Simulation summary

Within HISS, Zn2SeTe (P3m1) (at 0.5 GPa) is found to have a computed band gap of 1.87 eV. In experiments on ZnSe0.5Te0.5 (alloy, F-43m) at ambient pressure, the band gap is 2.12 eV.
Within HSE06, CdGaSbTe (R3m) is found to have a computed band gap of 0.60 eV.
Li2Te (P4/nmm) was studied in HSE06, where its computed band gap equals 2.67 eV.
LiSrIrH6 (F-43m) was studied in AM05+SOC, where its computed band gap equals 3.03 eV.
Within HISS, Tl2Au2Se3S (Amm2) (+1.2% uniaxial strain along [010]) (remark: doubtful) is found to have a computed band gap of 0.59 eV.
B3Al2P4As (R3m) was studied in sX-LDA, where its computed band gap equals 0.00 eV.
Within evGW@r²SCAN, Cs2NaInH6 (Fm-3m) (at 4.5 GPa) is found to have a computed band gap of 3.93 eV.
Al3P2Bi (P-4m2) was studied in HSE06, where its computed band gap equals 0.72 eV.